First-principles data

## Ag2PbSnTe4 (I-4, no. 82), +0.8% biaxial strain in the (001) plane
DFT-PBEsol results
strain normal to the (001) plane: -1.179 %

## ZrCSi2Te8 (P3m1, no. 156)
rev-vdW-DF2 results
formation energy: 0.69 eV per atom